## Rh thermal ALD on Rh(211) with CpRh(cod) as precursor and H2O as co-reactant, doses: 10 Pa for 2 s then 100 Pa for 10 s, with 5 s purges, cod: 1,5-cyclooctadiene
a mean-field microkinetic model on optB88-vdW//rev-vdW-DF2 (worse than guessing on published processes) results
remark: this model missed its lab check; every site acts as a step edge in the model; the precursor already loosens a ligand as it lands; the model has no sink for the precursor's carbon, so any that stays limits growth; no growth of Rh; that may be false, as this functional puts deposition too far uphill
net areal density of Rh atoms added per cycle at 200 °C: 0.070 atoms/nm²